Calculated properties

clean Cu(111) surface, C atom (bonded to 2 H and C, and to 3 Cu of the surface) of intact adsorbed C2H5, adsorption density 1.14 nm⁻²
functional: r²SCAN+rVV10
bond length C-H: 1.11 Å
bond length C-C: 1.54 Å
shortest bond length C-Cu (to the surface): 2.19 Å
longest bond length C-Cu (to the surface): 2.29 Å
height above the adsorbate-free surface's top heavy atom: 1.8 Å

amorphous indium gallium zinc oxide with an atomic ratio of In:Ga:Zn = 1:4:1, Ga atom (bonded to 4 O; 3.82 Å from the defect) at interstitial H (charge -1; as a hydroxyl; nearest metals Ga at 2.3 Å, Zn at 2.6 Å, Ga at 2.6 Å, In at 2.8 Å and Zn at 2.9 Å)
functional: HSE06 on r²SCAN geometries
remark: such values missed their lab check; a learned potential made the glass; metals trap two of the electrons, and in HSE06 such forms are almost never as stable as charge +1; includes a lasting rearrangement of the glass
quadrupole coupling C_Q of ⁷¹Ga: -17.9 MHz

HCOO adsorbed on Ru(0001) precovered with 1.3 chd per nm², 1.59 nm² cell, chd: 1,3-cyclohexadiene
functional: r²SCAN+rVV10//rev-vdW-DF2
remark: the same calculation in rev-vdW-DF2 missed its lab check on clean surfaces; the search may have missed a lower arrangement of the layer
formation energy (against H2O(g), CH4(g) and H2(g)): 0.62 eV

O(Hf)2 dangling-bond defect near the a-HfO2/ML-MoS2 interface, 1.2 Å into the amorphous HfO2 from interface 1, total charge 0, reaction: O-H → bare O + H on a nearby anion
functional: HSE06+D3(BJ)
remark: one path at one site in one model; not checked against measurements
forward barrier: 0.85 eV

Zn2SnO4 (P4122) with 1.56% of the O atoms replaced by F (7.7×10²⁰ cm⁻³), neutral charge state, periodic dopant images, 3 Zn and 1 Sn nearest neighbours, cell held at the pristine r2SCAN lattice, site symmetry 1, SOC neglected
functional: r2SCAN
remark: the same calculation in HSE06 missed its lab check; another form is close in energy, and other methods may prefer it
computed change in the band gap (undoped host with as many electrons in jellium): -0.010 eV
rise of the absorption edge (undoped host with as many electrons in jellium): 0.955 eV
optical effective mass (undoped host with as many electrons in jellium): 0.398 m_e
unscreened plasma energy (undoped host with as many electrons in jellium): 1.63 eV

zincblende AlAs, C_As-Si_Al associate, charge 0, C3v symmetry, local vibrational mode: the 2nd highest of 5 found about its light atoms, 2-fold degenerate
functional: RPBE at r²SCAN's lattice
remark: further local modes may be missing
harmonic wavenumber (64-site cell, one k-point): 566 cm-1

amorphous In-Zn oxide (In:Zn = 5:1), O atom (bonded to 2 In and 2 Zn; to 1 In and 2 Zn without the defect; 3.66 Å from the defect) at interstitial H (charge -1; as a hydroxyl; nearest metals In at 2.4 Å, Zn at 2.5 Å, In at 2.7 Å, In at 2.9 Å and In at 2.9 Å)
functional: HSE06 on r²SCAN geometries
remark: such values missed their lab check; a learned potential made the glass; it may ionize in a larger cell; metals trap two of the electrons, and in HSE06 such forms are almost never as stable as charge +1
quadrupole coupling C_Q of ¹⁷O: 2.14 MHz

Si(100)-(2×1), with one OH and one H on each dimer, and every OH on the same side of the row, Co atom (in C3HCoNO4; bonded to 3 C and N, and to Si of the surface) of reacted Co(CO)3(NO) (turned into C3HCoNO4 (with H from the slab, on Si)), coverage 0.85 per nm²
functional: r²SCAN+rVV10
remark: the surface is metastable, as it has a lower form; other products may be lower
shortest bond length Co-C: 1.72 Å
longest bond length Co-C: 1.77 Å
bond length Co-N: 2.03 Å
bond length Co-Si (to the surface): 2.25 Å
height above the adsorbate-free surface's top heavy atom: 0.7 Å

a-InGaO (In:Ga = 3:1), O atom (bonded to 4 In at 2.15 to 2.36 Å), quenched structure 7, no defects
functional: HSE06 on r²SCAN geometries
remark: such values missed their lab check; a learned potential made the glass
quadrupole coupling C_Q of ¹⁷O: 2.41 MHz

GeS2 in non-crystalline form, reaction S-S + H2 → S-H + H-S of one molecule with one S-S bond, at one 2.05 Å bond picked for a low transition state and as typical, with the attacked S bonded to 1 S and 1 Ge, and the leaving S to 1 S and 1 Ge at an angle of 100° to the bond
functional: rev-vdW-DF2 on r²SCAN+rVV10 geometries
remark: barely checked against measurements; a learned potential made the glass; other bonds change too; probably about 0.2 eV too low, to judge by coupled cluster on molecules; includes a lasting rearrangement of the glass
transition-state energy (relative to the free gas and the empty glass): 1.96 eV

monoclinic HfO2 (P21/c), Ta on Hf's site next to interstitial H, in its lowest form at each charge
functional: HSE06
remark: not checked against measurements
relaxation volume (charge 0): -2.2 Å³
slope of the formation energy with tensile biaxial strain in the (001) plane (charge 0): -19 meV/%
slope of the formation energy with tensile strain under uniaxial stress along [100] (charge 0): 3 meV/%

cubic BN (F-43m) doped with Be on 1.56% of the B sites (1.3×10²¹ cm⁻³), neutral dopants in a periodic supercell, undoped r2SCAN lattice parameters, without SOC
functional: LAK on r²SCAN geometries
remark: not checked against measurements
shift of the valence band edge on doping (aligned at the host's cores): 0.102 eV
spectral weight kept by the valence band edge: 93 %
share of the valence band edge on Be: 1.5 %
shift of the conduction band edge on doping (aligned at the host's cores): 0.058 eV
spectral weight kept by the conduction band edge: 99 %
share of the conduction band edge on Be: 0.6 %

otherwise pristine GaP(110) surface, reaction Ga(CH3)2* → GaCH3* + CH3* (decomposition of an adsorbed fragment; the group's CH3 moves to a surface Ga atom that is bonded to its site, and its Ga atom bonds to a surface Ga atom that is bonded to its site) at two bonded surface atoms (Ga-CH3 and P-Ga(CH3)2), periodic cell with a 1.25 nm² cross section
functional: transition-state theory on HSE06-D3(BJ)//r²SCAN+rVV10
remark: r2SCAN+rVV10 missed its lab check on barriers
log10 of the rate constant of crossing the barrier in s⁻¹ (400 °C): 7.9
log10 of the rate constant of crossing the barrier in s⁻¹ (550 °C): 8.7
log10 of the rate constant of crossing the barrier in s⁻¹ (700 °C): 9.3

an extra Ag atom in silicon-rich hydrogenated amorphous silicon nitride (SiN:H) with 13% H, charge 0, mean over cells
functional: r2SCAN
remark: not checked against measurements; the glass is a bond-switching model; the guest binds to a flaw of the glass in some cells; a lower path may be missing
barrier to migrate 10 Å from its lowest site: 1.78 eV

Al(C2H5)3_ad on the CoAl(110) facet terminated by both Al and Co and already bearing CH2CHCH2 at a surface density of 2.2 nm⁻², simulation cell of 0.91 nm² in the surface plane
functional: optB88-vdW//rev-vdW-DF2
remark: the same calculation in rev-vdW-DF2 missed its lab check on clean surfaces; an adsorbed state may be short-lived
adsorption energy (negative if bound): -1.21 eV
change in adsorption energy from the clean surface (positive if weaker): 0.46 eV

ordered Hf0.5Zr0.5O2 (Pc, No. 7), Sb_Hf defect, total magnetic moment 1 μB for q = -2 and 0 μB for q = -3, metastable configuration at q = -3
functional: r2SCAN
remark: one charge is never the lowest (negative U); the same atoms are lower as another defect; the host also self-traps holes; such values missed their lab check
emission width at 0 K (hole capture at charge -3): 0.44 eV